Within r2SCAN+rVV10//rev-vdW-DF2, the elementary step cyclo[CH(O)CH$_2$CHCHCHCH]* + O* -> cyclo[CCHCH$_2$CH(O)CHCH]* + OH* on the Ru(10$\bar{1}$5) surface (remark: not checked against measurements) is found to have a reaction energy with each species adsorbed separately of 0.46 eV.

the reaction Mo((CH3)3CN)2Cl2* + Zn* → Mo((CH3)3CN)2Cl* + ZnCl* on Mo(110) was studied in optB88-vdW//rev-vdW-DF2 (remark: this method puts whole depositions too far uphill), where its reaction energy with each species adsorbed separately equals 0.50 eV.

Within optB88-vdW//rev-vdW-DF2, cleavage of fluorine from surface-bound SiF$_3$CH$_3$, with SiF$_2$CH$_3$ and F both staying adsorbed, on tetragonal MoSi$_2$(112) terminated by silicon (remark: not checked against measurements) is found to have a reaction energy with each species adsorbed separately of -0.75 eV.

breakdown of RhCl(PF3)2 already adsorbed on Al/Rh-terminated RhAl(110) into RhCl(PF3)* and PF3* was studied in optB88-vdW//rev-vdW-DF2 (remark: this method puts whole depositions too far uphill), where its reaction energy with each species adsorbed separately equals -0.92 eV.

The reaction Si-O + NH3 → Si-NH2 + H-O of one molecule with one Si-O bond in fluorosilicate glass (SiOF) with 7% F (modelled as Si36F8O68) (at one 1.61 Å bond picked for a low transition state, with the attacked Si bonded to 1 F and 3 O, and the leaving O to 2 Si at an angle of 135° to the bond) was studied in r2SCAN on r2SCAN+rVV10 geometries (remark: the same calculation in r2SCAN+rVV10 missed its lab check on reaction energies; the glass is a bond-switching model), where its net reaction energy E$_{rxn}$ (reference: molecule in vacuum and empty glass matrix, negative values favorable) equals 0.37 eV.

Within RPBE//rev-vdW-DF2, H atom transfer from adsorbed HCO to the Al-terminated θ-CuAl$_2$(001) surface, leaving CO* (remark: not checked against measurements) is found to have a reaction energy with each species adsorbed separately of 1.35 eV.

the reaction AlH(N(CH3)3)* → AlH* + N(CH3)3* on Al/Ir-terminated IrAl(110) was studied in rev-vdW-DF2 (remark: this method puts whole depositions too far uphill; a bond is so stretched that an adsorbate may be little more than its pieces), where its reaction energy with each species adsorbed separately equals 0.25 eV.

the reaction Mo(HBr)(NH)* → Mo(NH)* + HBr* on Mo/N-terminated β-Mo2N(001) was studied in rev-vdW-DF2 (remark: this method puts whole depositions too far uphill; the program warned about an electronic state), where its reaction energy with each species adsorbed separately equals 0.18 eV.

Within RPBE//rev-vdW-DF2, the reaction CH3N* → CH3* + N* on Si-terminated IrSi(011) (axes b < a < c) (remark: not checked against measurements) is found to have a reaction energy with each species adsorbed separately of -0.06 eV.

the dissociation of adsorbed TiNF into adsorbed TiN and F on N/Ti-terminated TiN(100) was studied in optB88-vdW//rev-vdW-DF2 (remark: this method puts whole depositions too far uphill), where its reaction energy with each species adsorbed separately equals 0.97 eV.

The reaction AlMe2* → AlMe* + Me* (further dissociation; following AlMe3 → AlMe2* + Me*; the grafted Al is bonded to three Rh of the surface) on Rh(111) clean surface (0.99 nm² supercell) was studied in r2SCAN+rVV10 (remark: not checked against measurements; r2SCAN+rVV10's magnetism here may be an artefact), where its reaction energy, E(products) − E(reactants) equals -0.03 eV and its energy of reaction to the product, lowest-energy site found equals -0.28 eV.

Within rev-vdW-DF2, the reaction Ti(CH3NCH2)(N(CH3)2)Cl2* → Ti(N(CH3)2)Cl2* + CH3NCH2* on Si/Ti-terminated C54-TiSi2(131) (axes a < b < c) (remark: this method puts whole depositions too far uphill) is found to have a reaction energy with each species adsorbed separately of -0.75 eV.

The reaction Ru(C6H6)(chd) → Ru(C6H6)* + chd (with further changes of bonds; Ru(C6H6)(chd) = (benzene)(1,3-cyclohexadiene)ruthenium) on amorphous SiO$_2$ with 4.1 OH/nm² (surface cell area 1.45 nm²) was studied in r2SCAN+rVV10 (remark: not checked against measurements; one patch of a glass that a learned potential made; the slab has a lower form), where its overall reaction energy, separated reactants to separated products (annealed surface) equals 1.05 eV.

Within r2SCAN+rVV10, the reaction PH2* → PH* + H* (decomposition of an adsorbed fragment; the group's H moves to a surface Si atom that is three or more bonds from its site, and its P atom bonds to a surface Si atom that is bonded to its site) at neighbouring atoms of two dimers in one row (Si-PH2 and Si-H) on clean Si(001)-(2×1) apart from the reaction site (2.36 nm² supercell) (remark: not checked against measurements; a state with two lone dangling bonds may have a lower, spin-polarized form; the reference surface isn't in its lowest form) is found to have a reaction energy, E(products) − E(reactants) of -1.15 eV.

CHNH* dissociation to CH* + NH* on NbSi$_2$(10$\bar{1}$2)-Si was studied in optB88-vdW//rev-vdW-DF2 (remark: not checked against measurements; the surface itself rearranges), where its reaction energy with each species adsorbed separately equals -1.27 eV.

Within HSE06-D3(BJ)//r2SCAN+rVV10, the ligand transfer F* + NbCl5 → Cl* + NbFCl4, which hands Cl to a top Hf atom (originally bonded to 5 F and 1 O) on a-HfO$_2$ with 6.7 F/nm² (1.19 nm² supercell) (remark: not checked against measurements; one patch of a glass that a learned potential made; the ligand ends on another atom; the surface is metastable, as it has a lower form) is found to have a net reaction energy including product desorption, relative to the separated reactants of -0.13 eV and a desorption energy of the volatile product of 0.88 eV.

Al(C$_2$H$_5$)$_3$Br* dissociation to Al(C$_2$H$_5$)$_2$Br* + C$_2$H$_5$* on Al$_3$Ta(110)-Al was studied in r2SCAN+rVV10//rev-vdW-DF2 (remark: this method puts whole depositions too far uphill), where its reaction energy with each species adsorbed separately equals -0.72 eV.

Within rev-vdW-DF2, the reaction Ni(cyclo[CCHCHCHCH])(NO)* → Ni(NO)* + cyclo[CCHCHCHCH]* on Al/Ni-terminated NiAl(110) (remark: this method puts whole depositions too far uphill) is found to have a reaction energy with each species adsorbed separately of 0.82 eV.

Within optB88-vdW//rev-vdW-DF2, the reaction H2* + I* → HI* + H* on Si-terminated TiSi(210) (axes b < c < a) (remark: not checked against measurements) is found to have a reaction energy with each species adsorbed separately of 1.08 eV.

direct dissociation of CF* to adsorbed C and adsorbed F over Ir(211) was studied in rev-vdW-DF2 (remark: not checked against measurements), where its reaction energy with each species adsorbed separately equals -0.16 eV.

Within PBE0-D3(BJ) on r2SCAN+rVV10 geometries, the reaction Si-C + NH3 → Si-NH2 + H-C of one molecule with one Si-C bond in amorphous Si-O-C network in which 9% of the atoms are C and none are H (model stoichiometry Si$_{42}$C$_{10}$O$_{64}$) (one site selected for low TS energy, d(Si–C) = 1.94 Å, attacked Si with 3 O and 1 C neighbors, leaving C with 4 Si, ∠Si–C–Si = 106°, 110°, 114° from the attacked bond) (remark: the same calculation in r2SCAN+rVV10 missed its lab check on reaction energies; the glass is a bond-switching model) is found to have a net reaction energy E$_{rxn}$ (reference: molecule in vacuum and empty glass matrix, negative values favorable) of -0.77 eV.

The reaction EtSH → SH* + C2H5* (EtSH = ethanethiol) on clean Cu(111) surface (surface cell area 0.88 nm²) was studied in RPBE//r2SCAN+rVV10 (remark: not checked against measurements), where its final-state energy with products adsorbed, relative to reactants at infinite separation equals 0.48 eV.

The reaction [S]* + TaCl5 → Cl* + [S]TaCl4* at a full inhibitor layer of butanethiol (bound by BuSH → C4H9* + S* + ½ H2; 2.7 per nm²) on clean W(110) surface (surface cell area 1.48 nm²) was studied in rev-vdW-DF2//r2SCAN+rVV10 (remark: not checked against measurements), where its final-state energy with products adsorbed, relative to reactants at infinite separation equals -0.37 eV.

SiCl$_3$OCH$_3$(a) → SiCl$_2$OCH$_3$(a) + Cl(a) on the Si-terminated (10$\bar{1}$2) face of TaSi$_2$ was studied in rev-vdW-DF2 (remark: not checked against measurements), where its reaction energy with each species adsorbed separately equals -1.33 eV.